Calculated properties

ordered Mo0.25W0.75S3 (P4) / rVV10 (remark: doubtful: the cell and its end members may not have kept one structure) / energy of mixing from WS3 and MoS3 in the P4/ncc structure 0.068 meV/atom
ordered Mo0.5W0.5S3 (P4cc) / r²SCAN+D3(BJ) (remark: doubtful: the cell and its end members may not have kept one structure) / energy of mixing from WS3 and MoS3 in the P4/ncc structure -0.364 meV/atom